DFT results

[HSE03] ZrHfS₂Se₂ in C2/m, two-dimensional crystal, 5 layers: CBM depth below vacuum = 5.1 eV
[r2SCAN meta-GGA] BiSrO₃, slab model of the (112̄0) surface, about 12 Å thick (on the ordered crystal's own axes), with Se for the outermost O: CBM depth below vacuum = 5.2 eV
[vdW-DF-cx] Hg3STe2 in Imm2, (100) surface, 4.5 Å film: CBM depth below vacuum = 4.0 eV
[HSE06@PBE] Sb2S3, sheet: CBM depth below vacuum = 4.0 eV
[BEEF-vdW] Tl₂BeSiTe₄, slab model of the (100) surface, about 8 Å thick (on the ordered crystal's own axes), with S for the outermost Te: CBM depth below vacuum = 5.1 eV
[HSE06+D3(BJ)] ordered HfS₁.₇₅Se₀.₂₅ in Cm, two-dimensional crystal, 1 layer: CBM depth below vacuum = 4.9 eV
[HSE12s] Cs2PtH4 in P42/mnm, (100) surface, 6.1 Å film: CBM depth below vacuum = 0.9 eV
[BLYP] Na₃BrI₂ (110) in I4/mmm, 15.7 Å film: CBM depth below vacuum = 2.0 eV
[HSE06 hybrid DFT] Cd₂MgS₂Se (100) in Imm2, 4.1 Å film: CBM depth below vacuum = 3.3 eV
[DFT (PBEsol)] LuFrS₂ (112̄0) in R3̄m, 7.9 Å film: CBM depth below vacuum = 2.0 eV
[HSE06 hybrid DFT] Ba₄P₂O (110) in Cmce, 6.5 Å film: CBM depth below vacuum = 1.5 eV
[mTASK] CdBeSSe (112̄0) in P3m1, 9.5 Å film: CBM depth below vacuum = 2.3 eV